First-principles data

* SnSi3O8 in Pmm2: DFT (PBEsol) hole eff. mass (directional harmonic avg.) 1.386 m_e
* ZnN2H4Se in P2_1, #4: HSE06@PBE calculated minimum direct band gap 3.623 eV